compound & system & functional & remark & result \\
\hline
Si3N4 on Si(001) & Si atom (bonded to 4 Si at 2.34 to 2.36 Å; 2.6 Å from the defect's centre; 7.8 Å into the Si from the interface) at interstitial H (charge -1; 8.1 Å into the Si from the interface) in a stack & r²SCAN ΔSCF on HSE06 geometries & atoms' shifts narrowly missed their lab check; one small model of the interface; the frozen core made Si's shifts 12% too large in test molecules & core-level Si 2p binding-energy shift (relative to the same atom without the defect) -0.55 eV \\
Si(001) with an overlayer of SiO₂ (model 4) & Si atom (bonded to 3 Si at 2.39 to 2.44 Å; 0.0 Å from the defect's centre; 0.5 Å into the Si from the interface) at a Si dangling bond (backed by three Si, a model of the Pb1 centre) (charge -1; 0.5 Å into the Si from the interface) in a stack & HSE06 ΔSCF & atoms' shifts narrowly missed their lab check; one small model of the interface; the frozen core made Si's shifts 12% too large in test molecules & core-level Si 2p binding-energy shift (relative to the same atom without the defect) -1.61 eV \\
HfO₂/SiO₂ on strained Si₀.₇₅Ge₀.₂₅(001) with the in-plane lattice constant of Si & Si atom (bonded to 4 Si at 2.34 to 2.36 Å; 2.6 Å from the defect's centre; 7.2 Å into the Si0.75Ge0.25 from the Si0.75Ge0.25/SiO2 interface at the channel's lower face) at interstitial H (charge -1; 7.5 Å into the Si0.75Ge0.25 from the Si0.75Ge0.25/SiO2 interface at the channel's lower face) in a stack & HSE06 ΔSCF & atoms' shifts narrowly missed their lab check; one small model of the interface; the alloy is an ordered stand-in; the frozen core made Si's shifts 12% too large in test molecules & core-level Si 2p binding-energy shift (relative to the same atom without the defect) -0.50 eV \\
SiO₂ over Si₃N₄ (model #2) & Si atom (bonded to 4 N at 1.62 to 2.03 Å; 0.0 Å from the defect's centre; 6.4 Å into the amorphous Si3N4 from the interface) at a Si dangling bond (backed by three N) (charge +1; 6.4 Å into the amorphous Si3N4 from the interface) in a stack & HSE06 ΔSCF & atoms' shifts narrowly missed their lab check; one small model of the interface; the frozen core made Si's shifts 12% too large in test molecules & core-level Si 2p binding-energy shift (relative to the mean line inside the amorphous Si3N4 without the defect) 1.02 eV \\